## amorphous SiO2 with 4.1 OH per nm², I atom (in I2Ti; bonded to Ti; one of 2 alike) of the adsorbed product of the step O-H* + O-TiI3* → (O)2TiI2* + HI (earlier: TiI4 binds at O-H and loses I as HI), coverage 0.69 per nm²
r²SCAN on r²SCAN+rVV10 geometries results
remark: one small patch, and a learned potential made the glass; the surface is metastable, as it has a lower form; the product may have lower forms
ground-state Bader charge of I: -0.45 e
Bader charge of I with the core hole (hole charge included): 0.18 e
change in adsorbate Bader electron population from the ground state to the core-hole state (overestimates electron transfer): 0.20
spread of the I 3d5/2 initial-state shifts across like atoms (highest minus lowest): 0.09 eV

## bare TiN(100), I atom (in I3Si; bonded to Si) of reacted SiI4 (split into I3Si (on Ti) and I (on Ti)), coverage 0.86 per nm²
r²SCAN on r²SCAN+rVV10 geometries results
remark: other products may be lower; a charge-transfer final state, so the main line may lie higher
Bader charge of I with the core hole (hole charge included): 0.02 e
change in adsorbate Bader electron population from the ground state to the core-hole state (overestimates electron transfer): 0.72

## clean CoSi2(111) with the surface stacking sequence Si/Co/Si, I atom (bonded to Si, and to Co of the surface) of intact adsorbed SiI4, surface coverage 0.91 nm⁻²
r²SCAN on r²SCAN+rVV10 geometries results
remark: at best metastable, as a reacted form is lower
ground-state Bader charge of I: -0.28 e
Bader charge of I with the core hole (hole charge included): 0.04 e
change in adsorbate Bader electron population from the ground state to the core-hole state (overestimates electron transfer): 0.73